{"formula": "net reaction MoBr₄(g) + 2H₂(g) = Mo(s) + 4HBr(g)", "xc": "ωB97M(2) with measured sublimation enthalpies", "remark": "the same calculation in ωB97M-V missed its lab check", "reaction enthalpy at 298 K [eV]": 0.14}
{"formula": "reaction RuOF4(g) + 1/3 (CH3)3CNH2(g) → Ru(s) + 2/3 CF2O(g) + 1/3 HCN(g) + 1/3 CO(g) + 1/3 H2(g) + 8/3 HF(g)", "xc": "ωB97M(2) with measured sublimation enthalpies", "remark": "the same calculation in ωB97M-V missed its lab check", "reaction enthalpy at 298 K [eV]": -3.10}